Calculated properties

Task: estimate the rVV10 result for oxammite (C2H10N2O5) (+2.4% biaxial strain parallel to (100)).
Answer: hole conductivity effective mass (directional harmonic mean) 4.395 m_e, ΔE vs. the undeformed cell 1.602 meV/atom and half-trace of the in-plane stress tensor (compression negative) 1.296 GPa

Q: What does r²SCAN give for GaScIn2N4 (space group I-4m2)?
A: The mean atomic volume is 12 Å3/atom.

Q: What does GGA-PBEsol give for ScAg5 (space group C2/m) (+1% biaxial strain parallel to (010))?
A: The mean atomic volume is 17 Å3/atom.

Task: estimate the r²SCAN result for Sr2Co3Ag4 (space group Fmmm) (remark: not the ground state; doubtful: it includes the strain energy of another functional's geometry).
Answer: ΔHf 0.1 eV/atom

Task: estimate the GGA-PBEsol result for ZrCrCu (space group P4/nmm) (remark: not the ground state; doubtful).
Answer: mean atomic volume 15 Å3/atom

Task: estimate the PET-OMat-S (machine-learned potential) result for Li2SrGeS3Se (space group Cm).
Answer: mean atomic volume 22 Å3/atom

Task: estimate the r²SCAN result for TiIrCo4 (space group F-43m) (+2.4% uniaxial strain along [001]) (remark: doubtful).
Answer: total magnetic moment per atom 1.2 μB/atom

Task: estimate the HSE03+SOC result for Hf3TaSiGe (space group C2).
Answer: electronic DOS in a window of about ±0.4 eV centered on the Fermi energy 0.356 states/eV per atom